DFT results

- pristine W(110), C atom (in C8H23N4Ti; bonded to 2 H and N, and to 3 W of the surface; one of 2 alike) of reacted Ti(NMe2)4 (split into C8H23N4Ti (on W) and H (on W)), surface coverage 0.88 nm⁻²: RPBE ΔSCF on r2SCAN+rVV10 geometries (remark: its lab check passed, but had no case like this; other products may be lower) core-level C 1s binding energy (from the Fermi level, calibrated to one measured line) 285.47 eV
- OH-terminated α-cristobalite SiO2(101) bearing 4.9 single Si–OH groups per square nanometer, C atom (in C6H20Hf2N3O3; bonded to 3 H and N; one of 6 alike) of the adsorbed product of the step Hf-O-H* + Hf(NMe2)4 → Hf-O-Hf(NMe2)3* + HNMe2 (earlier: HfCl4 binds at O-H and loses Cl as HCl, then H2O replaces the grafted group's Cl with OH, releasing HCl (three times)), surface coverage 0.61 nm⁻²: HSE06 ΔSCF on r2SCAN+rVV10 geometries (remark: its lab check passed, but had no case like this; the product may have lower forms) core-level C 1s binding energy (from the vacuum level of the adsorbate-free surface, calibrated to one measured line) 290.76 eV
- (0001) face of ruthenium with 25% of its hcp hollows filled by oxygen in a 2×2 superstructure, C atom (bonded to 3 H and Ga; C-Ga 2.03 Å) of intact adsorbed GaMe3, surface coverage 0.99 nm⁻²: PBEsol ΔSCF on r2SCAN+rVV10 geometries (remark: its lab check passed, but had no case like this; at best metastable, as a reacted form is lower) core-level C 1s binding energy (from the Fermi level, calibrated to one measured line) 282.85 eV
- clean (110) surface of RuAl, C atom (in CH3; bonded to 3 H, and to 2 Ru of the surface) of reacted SiHMe3 (split into C2H6Si (on Ru), H (on Ru) and CH3 (on Ru)), surface coverage 1.00 nm⁻²: PBEsol ΔSCF on r2SCAN+rVV10 geometries (remark: its lab check passed, but had no case like this; other products may be lower) core-level C 1s binding energy (from the Fermi level, calibrated to one measured line) 283.90 eV